Crystal, Space group, System, Theory, Result
TiSnO4, "I-4m2, #119", at 300 kelvin, r2SCAN, lattice thermal conductivity 9.2 W/(m K); phonon thermal conductivity of the isotopically pure crystal 9.2 W/(m K); lattice thermal conductivity of a polycrystal with 100 nm grains 6.7 W/(m K); phonon thermal diffusivity 3.8 mm²/s; ρc_v 2.44 MJ/(m³ K); heat-capacity-weighted anharmonic linewidth (% of frequency) 3.0
GeIrSe, "P21, #4", at 300 kelvin, r2SCAN, lattice thermal conductivity 18 W/(m K); phonon thermal conductivity of the isotopically pure crystal 18 W/(m K); lattice thermal conductivity of a polycrystal with 100 nm grains 8.6 W/(m K); phonon thermal diffusivity 8.4 mm²/s; ρc_v 2.14 MJ/(m³ K); heat-capacity-weighted anharmonic linewidth (% of frequency) 0.30
BiCoO(AsO4), "P-1, #2", at 300 kelvin, r2SCAN+U, lattice thermal conductivity 3.4 W/(m K); phonon thermal conductivity of the isotopically pure crystal 3.4 W/(m K); lattice thermal conductivity of a polycrystal with 100 nm grains 2.3 W/(m K); phonon thermal diffusivity 1.4 mm²/s; ρc_v 2.38 MJ/(m³ K); heat-capacity-weighted anharmonic linewidth (% of frequency) 2.7
MnGe2O6, "P42/mnm, #136", at 300 kelvin, r2SCAN+U, lattice thermal conductivity 37 W/(m K); phonon thermal conductivity of the isotopically pure crystal 39 W/(m K); lattice thermal conductivity of a polycrystal with 100 nm grains 19 W/(m K); phonon thermal diffusivity 12 mm²/s; ρc_v 3.03 MJ/(m³ K); heat-capacity-weighted anharmonic linewidth (% of frequency) 0.80
fergusonite SmNbO4, -, at 600 kelvin, r2SCAN, lattice thermal conductivity 2.3 W/(m K); phonon thermal conductivity of the isotopically pure crystal 2.3 W/(m K); lattice thermal conductivity of a polycrystal with 100 nm grains 2.1 W/(m K); phonon thermal diffusivity 0.78 mm²/s; ρc_v 2.96 MJ/(m³ K); heat-capacity-weighted anharmonic linewidth (% of frequency) 5.6
orthorhombic FeAlO3, -, at 300 kelvin, r2SCAN+U, lattice thermal conductivity 6.8 W/(m K); phonon thermal conductivity of the isotopically pure crystal 6.9 W/(m K); lattice thermal conductivity of a polycrystal with 100 nm grains 4.8 W/(m K); phonon thermal diffusivity 2.3 mm²/s; ρc_v 2.94 MJ/(m³ K); heat-capacity-weighted anharmonic linewidth (% of frequency) 1.3
Ca5Ga6O14, "Cmc21, #36", at 300 kelvin, r2SCAN, phononic part of the thermal conductivity for heat flow along the crystallographic a axis 2.0 W/(m K); lattice thermal conductivity along the b axis 2.1 W/(m K); lattice thermal conductivity along the c axis 2.6 W/(m K)
Al2CTe, I-42d, at 600 K, r2SCAN, phononic part of the thermal conductivity for heat flow along the crystallographic a axis 9.1 W/(m K); lattice thermal conductivity along the b axis 9.1 W/(m K); lattice thermal conductivity along the c axis 10 W/(m K)
AsP3, "Cm, #8", at 600 kelvin, r2SCAN+rVV10, phononic part of the thermal conductivity for heat flow along the crystallographic a axis 4.0 W/(m K); lattice thermal conductivity along the b axis 19 W/(m K); lattice thermal conductivity along the c axis 12 W/(m K)
Cs2CoSiO4, "Cmc21, #36", at 300 kelvin, r2SCAN+U, lattice thermal conductivity 1.3 W/(m K); phonon thermal conductivity of the isotopically pure crystal 1.3 W/(m K); lattice thermal conductivity of a polycrystal with 100 nm grains 1.1 W/(m K); phonon thermal diffusivity 0.73 mm²/s; ρc_v 1.74 MJ/(m³ K); heat-capacity-weighted anharmonic linewidth (% of frequency) 3.9
SrMnO2I, Cmcm, at 300 K, r2SCAN+U, phononic part of the thermal conductivity for heat flow along the crystallographic a axis 3.1 W/(m K); lattice thermal conductivity along the b axis 1.2 W/(m K); lattice thermal conductivity along the c axis 7.8 W/(m K)
CsCrCl3, "C2/c, #15", at 300 kelvin, r2SCAN+U+rVV10, phononic part of the thermal conductivity for heat flow along the crystallographic a axis 0.65 W/(m K); lattice thermal conductivity along the b axis 0.58 W/(m K); lattice thermal conductivity along the c axis 1.2 W/(m K)